First-principles data

| Compound | Space group | System | Functional | Remark | Result |
|---|---|---|---|---|---|
| CaAl2Se4 | I422 | - | r2SCAN | doubtful | mh* (harmonic average over directions) 1.005 m0 |
| ordered Mg₀.₅Hg₀.₅Te₀.₅Se₀.₅ | Pm | - | WC | - | mh* (harmonic average over directions) 0.272 m0; excess enthalpy over a mechanical mixture of Pmn21 MgHgTe₂ and Pmn21 MgHgSe₂ 14.58 meV per atom |
| Mg₂PbSiP₄ | I4̄ | - | r2SCAN | - | mh* (harmonic average over directions) 0.347 m0; arithmetic mean of the Voigt and Reuss shear moduli 31.03 GPa; polycrystalline Young's modulus (Hill) 80.41 GPa; excess enthalpy over a mechanical mixture of I4̄2d MgSiP₂ and I4̄2d MgPbP₂ 3.774 meV per atom; VRH Poisson's ratio 0.296; aggregate compressional wave velocity VP 5.447 km/s |
| Ga₆PAs₅ | C2 | - | PBEsol+D3(BJ) | - | mh* (harmonic average over directions) 0.091 m0 |
| Ag3Zn6Ga2BO12 | I222 | - | GAM | - | mh* (harmonic average over directions) 2.184 m0 |
| ordered Cd₀.₂₅Hg₀.₂₅Zn₀.₅Te₀.₇₅Se₀.₂₅ | Pm | - | PBEsol | doubtful: the gap is so narrow that the bands may be inverted | mh* (harmonic average over directions) 0.095 m0 |
| ordered InSe₀.₇₅S₀.₂₅ | P2/m | nanosheet, 1-layer | HSE12s | doubtful | mh* (harmonic average over directions) 3.765 m0 |
| ordered Mg₀.₅Hg₀.₅O | C2/c | - | PBEsol | - | mh* (harmonic average over directions) 1.043 m0; arithmetic mean of the Voigt and Reuss shear moduli 40.86 GPa; polycrystalline Young's modulus (Hill) 107.8 GPa; VRH Poisson's ratio 0.319; aggregate compressional wave velocity VP 4.329 km/s |
| Tl₄InBr₅ | I4/m | - | PBEsol | - | mh* (harmonic average over directions) 0.384 m0; arithmetic mean of the Voigt and Reuss shear moduli 7.15 GPa; polycrystalline Young's modulus (Hill) 19.27 GPa; C11 41.90 GPa; C12 13.75 GPa |
| ordered In₀.₅Ga₀.₅Se | P3m1 | nanosheet, 3-layer slab | rev-vdW-DF2 | - | mh* (harmonic average over directions) 1.692 m0 |
| CsRbTe₃ | Cmc2₁ | - | r2SCAN | - | mh* (harmonic average over directions) 1.224 m0 |
| Ga2SiSe | I-42d | - | r2SCAN | - | mh* (harmonic average over directions) 0.205 m0; arithmetic mean of the Voigt and Reuss shear moduli 38.25 GPa; polycrystalline Young's modulus (Hill) 95.83 GPa; C11 98.48 GPa; C12 49.09 GPa; C13 45.60 GPa |
| BaI4 | P-1 | - | PBEsol | doubtful | mh* (harmonic average over directions) 0.576 m0 |
| disodium hexachloropalladate (Na₂PdCl₆) | R3̄ | - | TASK | - | mh* (harmonic average over directions) 4.103 m0 |
| Ag2GeS2Se | Cmc21 | - | r2SCAN | doubtful | mh* (harmonic average over directions) 0.832 m0 |
| ordered AlTeBr₀.₂₅Cl₀.₂₅I₀.₅ | P1 | - | r²SCAN+rVV10 | - | mh* (harmonic average over directions) 0.703 m0 |